First-principles data

When zinc and tantalum co-doped AlN, hexagonal BN-like polymorph with planarity enforced, 25% and 12.5% of cation sites respectively (zero pressure, one Al$_{30}$Zn$_{12}$Ta$_6$N$_{48}$ SQS) is calculated with DFT-PBEsol (remark: not checked against measurements), the energy relative to the wurtzite phase is 133.5 meV per formula unit.
When cubic rocksalt (B1) AlN with calcium and tantalum substituting 25% and 12.5% of the cations, respectively (zero pressure, one Al$_{30}$Ca$_{12}$Ta$_6$N$_{48}$ SQS) is calculated with DFT (LDA) (remark: the same calculation in r2SCAN+rVV10 missed its lab check), the energy relative to the wurtzite phase is 107.4 meV per formula unit.
When zinc blende GaN co-doped with 8.33% Ca and 8.33% Ge on the cation sites (zero pressure, one Ga$_{40}$Ca$_4$Ge$_4$N$_{48}$ SQS) is calculated with r²SCAN+rVV10 (remark: not checked against measurements), the energy relative to the wurtzite phase is 4.2 meV per formula unit.
When B3-type Al$_{0.75}$Sc$_{0.25}$N with Y at 2.08% cation-site occupancy (zero pressure, one Al$_{35}$Sc$_{12}$YN$_{48}$ SQS) is calculated with HSE06 on r²SCAN+rVV10 geometries (remark: not checked against measurements), the energy relative to the wurtzite phase is 111.7 meV per formula unit.
When Gd-doped rocksalt Al$_{0.83}$Sc$_{0.17}$N with 12.5% of the cation sites substituted (zero pressure, one Al$_{34}$Sc$_8$Gd$_6$N$_{48}$ SQS) is calculated with r²SCAN+rVV10 (remark: this method missed its lab check), the energy relative to the wurtzite phase is 261.7 meV per formula unit.
When scandium-doped GaN, hexagonal BN-like polymorph with planarity enforced, 4.17% cation-site doping (zero pressure, one Ga$_{46}$Sc$_2$N$_{48}$ SQS) is calculated with DFT-PBEsol (remark: not checked against measurements), the energy relative to the wurtzite phase is 428.9 meV per formula unit.
When Lu-doped rocksalt AlN with 41.7% of the cation sites substituted (zero pressure, one Al$_{28}$Lu$_{20}$N$_{48}$ SQS) is calculated with DFT (r2SCAN) (remark: the same calculation in r2SCAN+rVV10 missed its lab check), the energy relative to the wurtzite phase is 238.1 meV per formula unit.
We ran r²SCAN+rVV10 on rock salt AlN with In on 8.33% of the cation sites (stress-free, one quasi-random Al44In4N48 cell) (remark: this method missed its lab check) and found that its energy relative to the wurtzite phase is 406.5 meV per formula unit.
When zinc blende AlN with Lu on 16.7% of the cation sites (stress-free, one quasi-random Al40Lu8N48 cell) is calculated with DFT (r2SCAN) (remark: not checked against measurements), the energy relative to the wurtzite phase is 76.2 meV per formula unit.
When Sc-doped rocksalt AlN with 33.3% of the cation sites substituted (zero pressure, one Al$_{32}$Sc$_{16}$N$_{48}$ SQS) is calculated with r²SCAN+rVV10 (remark: this method missed its lab check), the energy relative to the wurtzite phase is 101.9 meV per formula unit.
When B3-type Al$_{0.67}$Sc$_{0.33}$N with Y at 8.33% cation-site occupancy (zero pressure, one Al$_{28}$Sc$_{16}$Y$_4$N$_{48}$ SQS) is calculated with DFT (r2SCAN) (remark: not checked against measurements), the energy relative to the wurtzite phase is 130.5 meV per formula unit.
When Gd-doped rocksalt Al$_{0.67}$Sc$_{0.33}$N with 2.08% of the cation sites substituted (zero pressure, one Al$_{31}$Sc$_{16}$GdN$_{48}$ SQS) is calculated with DFT (LDA) (remark: the same calculation in r2SCAN+rVV10 missed its lab check), the energy relative to the wurtzite phase is 28.9 meV per formula unit.